First-principles data

HSE06 hybrid DFT gives the (001) surface of KTcO3 [P21/m] (19.6 Å film) an ionization potential (IP) of 4.7 eV. r2SCAN meta-GGA predicts that La₃Ag₂ [Fmmm] has a Debye temperature from elastic constants of 170.5 K. rVV10 gives a sheet of Zr4SnSe10 [C2/m] (1 layer) a cleavage energy of 0.4 J m-2. r2SCAN meta-GGA predicts that Va_Mn× in MnNi₅P [P4/mmm] (relative to the pure elements, supercell of 28 atoms) has a defect formation energy of 3.1 eV. r2SCAN meta-GGA predicts that MgTl₂SiTe₃Se [Cm] has a bulk modulus B of 22 GPa. HSE06 hybrid DFT gives a film with its surfaces parallel to the (11-20) planes of KCuTe (approximately 11 Å thick, indexed in the ordered unit cell, with Rb on the outermost K sites) a calculated Eg (direct) of 2.236 eV. r2SCAN-L predicts that a neutral Cl-on-Tc antisite in TcF2Cl2 [Cmmm] (30-atom cell) has a density of states N(E) averaged over approximately EF ± 0.4 eV of 0.874 states/eV per atom. HSE06 hybrid DFT gives LaZnPS(11-20) surface [R-3m] (6.5 Å thick film) a calculated band gap of 1.9 eV. r2SCAN meta-GGA gives MgCd₃S₂Te₂ [Cm] an atomic volume of 29 Å3/atom. vdW-DF-C09 predicts that BaMgPF(101) surface [P4/nmm] (7.8 Å thick film) has an EA of 2.4 eV. HSE06 hybrid DFT gives Ge_B (site 2 of 2) in LiZnBO₃ [P-1] (1-in-8 replacement) a calculated energy of the lowest unoccupied state relative to the highest occupied state of 2.122 eV, a total spin magnetic moment of the cell of 1 μ_B and a maximum atom-resolved spin moment of 0.127 μ_B. HSE06 hybrid DFT predicts that Mn_Sc (site 2 of 2) in Y₂Sc₂GaN₅ [R3m] (1-in-6 replacement) (remark: doubtful) has a calculated largest energy gap near the Fermi level of 1.269 eV.